Computed values

## ScRhC$_{2}$ (P4/nmm, #129)
the learned potential PET-MAD, at its own relaxed structure and not DFT's results
V (MLIP-relaxed): 11.73 A^3/atom
MLIP formation energy of the MLIP-relaxed structure: -0.284 eV per atom
E$_{hull}$ (ML potential only, no DFT relaxation): 264 meV atom⁻¹

## NaTaNi2Sb2 (R3m)
the learned potential PET-OMATPES, at its own relaxed structure and not DFT's results
V (MLIP-relaxed): 18.69 A^3/atom
MLIP formation energy of the MLIP-relaxed structure: -0.319 eV per atom
E$_{hull}$ (ML potential only, no DFT relaxation): 33 meV atom⁻¹

## Ta$_{3}$Mo$_{3}$BP$_{2}$ (P$\bar{6}$2m, #189)
the learned potential PET-MAD, at its own relaxed structure and not DFT's results
V (MLIP-relaxed): 14.27 A^3/atom
MLIP formation energy of the MLIP-relaxed structure: -0.639 eV per atom
E$_{hull}$ (ML potential only, no DFT relaxation): 42 meV atom⁻¹

## RbPd$_{2}$Te$_{3}$ (R$\bar{3}$m, #166)
the learned potential PET-MAD, at its own relaxed structure and not DFT's results
V (MLIP-relaxed): 31.18 A^3/atom
MLIP formation energy of the MLIP-relaxed structure: -0.647 eV per atom
E$_{hull}$ (ML potential only, no DFT relaxation): -11 meV atom⁻¹